Calculated properties

With r2SCAN, we obtain for C bound to the Ir vacancy in IrO₂ (P4₂/mnm, no. 136) (C at a site neighboring 3 O) a partial charge on carbon from Bader analysis of 2.30 e and a Bader atomic volume of carbon of 2.9 Å³.
With r2SCAN on r2SCAN+rVV10 geometries, we obtain for a C atom (in C4F5; bonded to 2 C, and to Si of the surface) of reacted hexafluorobutadiene (split into C4F5 (on Si) and F (on Si)) on Si(100)-(2×1):F with F–Si–Si–F dimers (at a coverage of 0.85/nm²) (remark: other products may be lower) a ground-state Bader charge of C of -0.25 e, a Bader charge on core-ionised C, counting the hole's positive charge of -1.41 e and a number of electrons gained by the adsorbate on core-hole formation from Bader analysis, which overestimates the charge transfer of 0.27.
With r2SCAN on r2SCAN+rVV10 geometries, we obtain for a C atom (bonded to 2 H, C and Zn, and to Ni of the surface) of intact adsorbed ZnEt2 on clean NiSi(010) (Pnma setting, b the shortest axis) (at a coverage of 0.44/nm²) (remark: the thin slab distorts; the surface is metastable, as it has a lower form; at best metastable, as a reacted form is lower) a ground-state Bader charge of C of -0.33 e, a Bader charge on core-ionised C, counting the hole's positive charge of -1.16 e and a number of electrons gained by the adsorbate on core-hole formation from Bader analysis, which overestimates the charge transfer of 0.59.
With r2SCAN on r2SCAN+rVV10 geometries, we obtain for a C atom (in C6O5W; bonded to O and W; one of 4 alike) of reacted W(CO)6 (split into C6O5W (on Al and N) and O (on Al)) on clean AlN(101̄0) surface (at a coverage of 1.08/nm²) (remark: other products may be lower; less sure, as electrons probably drifted into a level that the hole pulls down) a Bader charge on core-ionised C, counting the hole's positive charge of 0.32 e and a number of electrons gained by the adsorbate on core-hole formation from Bader analysis, which overestimates the charge transfer of 0.33.
With r2SCAN on r2SCAN+rVV10 geometries, we obtain for a C atom (bonded to 3 H and N; C-N 1.46 Å; one of 3 alike) of intact adsorbed Al(NMe2)3 on Ir(111), with a quarter layer of O in fcc hollows (2×2) (coverage 0.98 per nm²) a ground-state Bader charge of C of 0.38 e, a Bader charge on core-ionised C, counting the hole's positive charge of -0.74 e and a number of electrons gained by the adsorbate on core-hole formation from Bader analysis, which overestimates the charge transfer of 0.61.
Calculations on Al on Si's site next to interstitial C in 4H-SiC (P63mc) (4H polytype, charge +3, on the Si site with 4 C at 1.88 to 1.89 Å) with r2SCAN yield a net atomic charge from Bader analysis for one C atom 1.0 Å from the center of the defect of -0.97 e, a net atomic charge from Bader analysis for one C atom 1.4 Å from the center of the defect of -1.13 e, a net atomic charge from Bader analysis for one C atom 2.0 Å from the center of the defect of -1.00 e, an average net Bader charge of 2 carbon atoms at a distance of 2.2 Å from the defect centre of -2.78 e, an average net Bader charge of 2 silicon atoms at a distance of 3.0 Å from the defect centre of 2.73 e and a net atomic charge from Bader analysis for one C atom 3.0 Å from the center of the defect of -2.79 e.
With r2SCAN on r2SCAN+rVV10 geometries, we obtain for a C atom (in C3H9Si; bonded to 3 H and Si; C-Si 1.88 Å) of reacted SiMe3Cl (split into C3H9Si (on O) and Cl (on Ti)) on bare rutile TiO2(110) (coverage 0.87 per nm²) (remark: other products may be lower) a ground-state Bader charge of C of -0.67 e, a Bader charge on core-ionised C, counting the hole's positive charge of -1.38 e and a number of electrons gained by the adsorbate on core-hole formation from Bader analysis, which overestimates the charge transfer of 0.10.
Calculations on a C-on-O substitution adjacent to a Hf-on-Al substitution (C_O–Hf_Al) in alpha-Al₂O₃ (R3̄c, no. 167) (charge -1, atom: C with 3 Al at 1.85 to 1.94 Å and 1 Hf at 1.97 Å, part of the defect) with r2SCAN yield a ground-state Bader charge of C of -2.46 e.